Computed values

Within GGA-PBEsol, B on the C site (B_{C}) (site 3 of 3) in Nb2Si3C5 (Imm2) (4% B doping) is found to have a density of states within about 0.4 eV of the Fermi level of 0.430 states/eV per atom.

Within HSE06@PBE, a sheet of WMoSe2Te2 (Cm) (2 layers) is found to have an electron affinity of 3.5 eV.

The (010) surface of YHfCoNi (Pmc21) (10.3 Å film) was studied in PET-MAD-S 1.6 (machine-learned potential), where its surface energy equals 1.6 J/m2.

The (001) surface of MnP-type PdSi (Pnma) (9.2 Å film) was studied in GGA-PBEsol, where its work function equals 4.7 eV.

Within GGA-PBE, GaInPAs(010) (Pm) (thickness t = 10.2 Å) (remark: doubtful: it includes the strain energy of another functional's geometry) is found to have a surface energy of 0.6 J/m2.

hexagonal Pd2Si(10-10) (thickness t = 17.0 Å) was studied in MACE-MPA-0 (machine-learned potential), where its surface energy equals 1.4 J/m2.

Within GGA-PBEsol, SnSi3CGe3 (Cm) (remark: without LO-TO splitting) is found to have a top optical phonon of 704 cm-1.

Within GGA-PBEsol, SnPbSe2(11-20) (R-3m) (thickness t = 6.4 Å) is found to have a surface energy of 0.6 J/m2.

Br substituting for S (site 1 of 3) in NbMoS3Se (P3m1) (1 in 12) was studied in optB88-vdW (remark: doubtful: the cells may differ in a second way, such as a distortion that only some of them made, so their differences needn't come from the stated change), where its density of states within about 0.4 eV of the Fermi level equals 0.484 states/eV per atom.

Al4CoRu(11-20) (R-3m) (thickness t = 6.1 Å) was studied in GGA-PBE, where its work function equals 4.4 eV.

C on the N site (C_{N}) (next to 4 Hf and 2 W) in WHfN2 (Pmm2) (1 out of 16) was studied in GGA-PBEsol, where its lattice constant a equals 2.865 Å, its lattice constant b equals 2.934 Å, its lattice constant c equals 5.116 Å, its mean distance from the doped site to its 6 nearest neighbours equals 2.217 Å and its change in volume per atom equals 0.337 %.

SnOS(001) (P2_13) (thickness t = 8.6 Å) was studied in GGA-PBEsol, where its surface energy equals 0.7 J/m2.

Sn4Si3Ge5 (Cm) was studied in DFT-LDA (remark: doubtful: it includes the strain energy of another functional's geometry), where its energy of mixing from SnSi2 and SnGe2 in the Cm structure equals 2.776 meV/atom.

A neutral vacancy on the Ba sublattice (V_{Ba}) in WCaBa2O6 (I4/m) (30-atom host supercell) was studied in r²SCAN, where its mean outward shift of the defect site's first shell of neighbours equals 0.101 Å and its largest shift of a host atom equals 0.322 Å.

B on the Si site (B_{Si}) (site 7 of 10) in GeCSi10 (P1) (1 out of 30) was studied in r²SCAN, where its theoretical gap between filled and empty levels equals 0.000 eV.

Within DFT-LDA, fcc Pt is found to have a lattice constant a of 3.888 Å, a density of 22.05 g/cm³, a mean distance to the nearest neighbour of 2.749 Å and a shortest distance between two atoms of 2.749 Å. In experiments on it, a = 3.916 Å (fcc) and the density is 21.44 g/cm³ (fcc, 298 K).

A neutral vacancy on the Sb sublattice (V_{Sb}) in Al4PBi2Sb (P3m1) (32-atom host supercell) was studied in r²SCAN, where its mean outward shift of the defect site's first shell of neighbours equals -0.708 Å and its largest shift of a host atom equals 2.751 Å.

A neutral As vacancy (site 4 of 6) in AlB5As6 (Pm) (24-atom cell) was studied in PBE+D3 (remark: doubtful: the moment doesn't fit the electron count, so bands are partly filled on this k-mesh), where its net spin moment of the cell equals 0.548 μB and its largest spin moment on one atom equals 0.113 μB.

A15 BiNb3 was studied in GGA-PBEsol, where its Poisson's ratio (Hill average) equals 0.316, its longitudinal speed of sound in a polycrystal equals 5.004 km/s, its transverse speed of sound in a polycrystal equals 2.593 km/s and its elastic Debye temperature equals 325.5 K.

A neutral vacancy on the Ti sublattice (V_{Ti}) (site 1 of 2) in LiSbTi2S6 (R3) (30-atom host supercell) was studied in GGA-PBE, where its mean outward shift of the defect site's first shell of neighbours equals 0.038 Å and its largest shift of a host atom equals 0.358 Å.

Al2InP3 (Imm2) was studied in r²SCAN, where its lattice constant a equals 3.962 Å, its lattice constant b equals 11.89 Å, its lattice constant c equals 5.614 Å, its density equals 3.286 g/cm³, its mean distance to the nearest neighbour equals 2.392 Å and its shortest distance between two atoms equals 2.361 Å.

Within GGA-PBE, cubic BaF2(111) (thickness t = 14.5 Å) is found to have an electron affinity of 1.1 eV.

Cu3Co(111) (Pm-3m) (thickness t = 4.1 Å) was studied in revPBE, where its net moment equals 0.5 μB/atom.

Within GGA-PBE, AlInO3 (Cm) is found to have a volume of 12 Å³/atom.

In2PAs (P3m1) was studied in GGA-PBEsol, where its energy of formation equals -0.2 eV/atom.

Within rSCAN, Mg2SeTe (Pmn2_1) is found to have a theoretical band gap of 2.5 eV.

CrW4(0001) (R-3m) (thickness t = 13.5 Å) was studied in r2SCAN+rVV10, where its density of states within about 0.2 eV of the Fermi level equals 0.670 states/eV per atom.

Within HSE06@PBE, a 2D sheet of Bi2S3 (R-3m) (1 ML) is found to have a theoretical smallest direct gap of 2.021 eV. In the lab, Bi2S3 (Pnma) shows a smallest direct gap of 1.7 eV (electrodeposited film).

Within GGA-PBE, B2NP(11-20) (R3m) (thickness t = 4.4 Å) is found to have a mean distance to the nearest neighbour of 1.616 Å, a distance between the film's outermost nuclei of 3.623 Å and a shortest distance between two atoms of 1.451 Å.

A 2D sheet of H4MgCdO4 (C2/m) (2 monolayers) was studied in PBEsol+D3(BJ), where its ionization energy equals 4.0 eV.

zinc-blende BeS(110) (thickness t = 10.3 Å) was studied in r²SCAN, where its ionization energy equals 6.8 eV.

Within DFT-LDA, chalcopyrite CdGeAs2 is found to have a bulk modulus of 65 GPa. In experiments on it, the bulk modulus is 70 GPa.